First-principles data

crystal & case & functional & remark & BE(Hf 4f7/2) relative to E$_{vac}$ of the surface prior to adsorption (single-line experimental calibration) [eV] \\
\hline
OH-terminated m-HfO$_{2}$(001) (7.6 bridging OH nm⁻²) & Hf atom (in C11H24HfN3; bonded to 3 N and 5 C, and to O of the surface) of reacted HfCp(NMe2)3 (turned into C11H24HfN3 (with H from the slab, on Hf and O)), surface concentration Γ = 0.95 nm⁻² & r²SCAN ΔSCF on r²SCAN+rVV10 geometries & its lab check passed, but had no case like this; its calibration, in a metal, may not carry over; other products may be lower; less sure for a transition metal in a compound & 21.80 \\